## low-density non-crystalline InGaZnO₄ (mass density 5.53 g/cm³), O atom (bonded to 1 In, 1 Ga and 2 Zn at 1.84 to 2.16 Å), quenched sample no. 6, free of defects
r2SCAN results
remark: such values missed their lab check; a learned potential made the glass
¹⁷O quadrupole coupling constant (C_Q): -3.68 MHz
ηQ: 0.40